DFT results

compound; symmetry; system; functional; result
Au6NiBi; P4/mmm, no. 123; same cell size and shape as Pd6NiBi; PET-OMat-S (machine-learned potential); "elastic stiffness c44 46.98 GPa; Poisson's ratio from the Hill-averaged bulk and shear moduli 0.448; longitudinal sound speed in the polycrystalline material 3.923 km/s; v_t (polycrystal) 1.202 km/s; elastic Debye temperature θ_D 161.8 K"
Y4Pd3Pt; P4/mmm, no. 123; -; PBEsol; "density ρ 8.746 g/cm^3; mean distance to the closest neighbouring atom 2.990 angstrom; length of lattice vector a 4.876 angstrom; cell parameter along the c axis 6.946 angstrom; mean bond length between the Pd site and its 8 nearest neighbours 2.996 angstrom"
MgHfBi; P4/nmm, no. 129; -; PET-OMat-S (machine-learned potential); "elastic stiffness c44 16.12 GPa; Poisson's ratio from the Hill-averaged bulk and shear moduli 0.332; longitudinal sound speed in the polycrystalline material 3.129 km/s; v_t (polycrystal) 1.570 km/s; elastic Debye temperature θ_D 180.4 K"
C6H15Cl3CuN2O; Pna21, no. 33; external pressure of 1.5 GPa; rVV10; calculated band gap E_g 0.75 eV
Ti3Si; Fm-3m, no. 225; -; PBEsol; magnetization M 0.34 μB/atom
SrGeS2; P4/mmm, no. 123; -; LDA; lowest Γ-point phonon frequency excluding acoustic modes (imaginary reported as negative) -175.2 cm^-1
Hf4AuC2As; P-6m2, no. 187; -; PET-OMat-S (machine-learned potential); "modulus of rigidity (Hill average) 77.96 GPa; isotropic Young's modulus in the Voigt–Reuss–Hill (VRH) scheme 201.7 GPa; elastic stiffness c11 255.6 GPa; elastic stiffness c12 98.07 GPa; elastic stiffness c13 121.9 GPa; elastic stiffness c33 277.7 GPa"
TaTiVMo5; I4mm, no. 107; -; HSE06; electronic density of states near the Fermi level (within about 0.2 eV) 0.581 states/eV per atom
Li2MnCl4; I-4, no. 82; moments aligned in the same direction; PBEsol+U; magnetization M 0.71 μB/atom
Rh5Ge; C2/m, no. 12; (001) biaxial strain, ε = -3%; PBEsol; "electronic density of states near the Fermi level (within about 0.2 eV) 1.125 states/eV per atom; strain energy 44.09 meV per atom; mean in-plane stress (negative in compression) -18.29 GPa"
Mo3Co4Sn2; P-3m1, no. 164; -; PBEsol; V/N 14.0 Å³ per atom
Ag2SiTe3; Imm2, no. 44; -; r2SCAN; V/N 30.5 Å³ per atom